Simulation summary

| Compound | System | Theory | Saddle-point distance R(Te···Ga) of the bond formed in the reaction [Å] | Saddle-point distance R(C···P) of the bond formed in the reaction [Å] | Saddle-point distance R(Te···C) of the bond broken in the reaction [Å] | Lower bound on the imaginary frequency of the transition state [cm⁻¹] |
|---|---|---|---|---|---|---|
| clean (110) surface of GaP | reaction Te(C2H5)2(g) → TeC2H5* + C2H5* (dissociative adsorption; TeC2H5 goes to the Ga atom and C2H5 to the P atom) at two bonded surface atoms (bare Ga and bare P), 1.25 nm² cell | r2SCAN+rVV10 | 2.72 | 2.61 | 3.01 | 267 |